First-principles data

Formula	System	Method	Remark	Incorporation energy at the lowest-energy site (relative to the isolated gas species, negative if bound, median of 5 supercells) [eV]	ZPE-corrected solution energy at the most stable site (relative to the free gas, negative if bound, median of 5 cells) [eV]
amorphous SiO2 (low density)	one Kr atom	r2SCAN+rVV10	not checked against measurements; the glass is a bond-switching model	-0.28	-0.27